Calculated properties

With HSE, we obtain for Li on Ca's site in Ca2MgWO6 [P21/c] (remark: further charges may be stable) an ε(+1/-1) − Ev of 1.06 eV and an Ec − ε(+1/-1) of 3.79 eV.
With r²SCAN with HSE06 band edges, we obtain for Sb at the Si position in β-SiB3 (site multiplicity 8, Wyckoff letter i, coordinates 0.23, 0.25, 0.56) (remark: further charges may be stable) an ε(+1/0) − Ev of 2.13 eV and an Ec − ε(+1/0) of 0.05 eV.
Calculations on the Y-F pair (Y(Hf)–F(O)) in ordered Hf0.5Zr0.5O2 [Pc, no. 7] (ordered alloy) with PBE0 yield an ε(+1/0) − Ev of 0.80 eV and an ε(0/-2) − Ev of 5.75 eV.
Calculations on Te vacancy in AgInTeS [Cc] with r²SCAN+rVV10 with HSE06 band edges yield an ε(+2/0) − Ev of 0.18 eV and an Ec − ε(+2/0) of 0.97 eV.
With DD-RSH-CAM, we obtain for Bi on the Se site in Bi2O2Se [C2/c, no. 15] (remark: further charges may be stable) an ε(+3/+1) − Ev of 1.29 eV, an Ec − ε(+3/+1) of 0.36 eV, an ε(+1/-1) − Ev of 1.31 eV and an Ec − ε(+1/-1) of 0.34 eV.
With DD-RSH-CAM, we obtain for a vacant F site in BaSb2F12 [P-1, no. 2] (site multiplicity 2, Wyckoff letter i, coordinates 0.46, 0.78, 0.09) (remark: further charges may be stable) an ε(+1/0) − Ev of 8.33 eV, an Ec − ε(+1/0) of 3.36 eV, an ε(0/-1) − Ev of 8.65 eV and an Ec − ε(0/-1) of 3.04 eV.
Calculations on Mg at the Sc position in ScInS3 [Cmc21, no. 36] with r²SCAN+rVV10 with HSE06 band edges yield an ε(+1/0) − Ev of 0.06 eV, an Ec − ε(+1/0) of 2.61 eV, an ε(0/-1) − Ev of 0.24 eV and an Ec − ε(0/-1) of 2.43 eV.
With r²SCAN+rVV10 with HSE06 band edges, we obtain for O at the Sb position in HgGa4Sb4Te [R3m, no. 160] (at (0, 0, 0.05), Wyckoff 3a) (remark: further charges may be stable) an ε(+1/-1) − Ev of 0.06 eV and an Ec − ε(+1/-1) of 0.51 eV.
With DD-RSH-CAM, we obtain for In at the Cd position in ordered Mg0.5Cd0.5Te [R3m, no. 160] (remark: further charges may be stable) an ε(+1/-1) − Ev of 2.34 eV and an Ec − ε(+1/-1) of 0.43 eV.
Calculations on Li at the Sr position in SrZnPF [P4/nmm, no. 129] with HSE yield an ε(0/-1) − Ev of 0.05 eV and an Ec − ε(0/-1) of 1.66 eV.
With r²SCAN+rVV10 with HSE06 band edges, we obtain for a Sb self-interstitial in BiSb7Te12 [C2/m, no. 12] (remark: further charges may be stable) an ε(+3/+1) − Ev of 0.35 eV and an Ec − ε(+3/+1) of 0.13 eV.
With PBE0, we obtain for the Ga-Ca pair (Ga(Al)–Ca(Al)) in wurtzite AlN [P63mc, no. 186] an ε(+1/0) − Ev of 0.84 eV and an ε(0/-1) − Ev of 1.45 eV.